When MgPdAu<sub>6</sub> (I4/mmm, no. 139) is calculated with EAM (force field) (remark: without LO-TO splitting), the maximum zone-center phonon frequency (no LO-TO splitting) is 307 cm^-1.
We ran optB88-vdW on La<sub>2</sub>Co<sub>2</sub>O<sub>3</sub>S<sub>2</sub> (I4/mmm, no. 139) (remark: not the ground state) and found that its density of electronic states g(E) within roughly 0.2 eV on either side of the Fermi level is 0.569 states/eV per atom, its electron spin polarization in an energy window around E<sub>F</sub> is -28.75 % and its largest local magnetic moment (spin contribution) is 2.195 μ_B.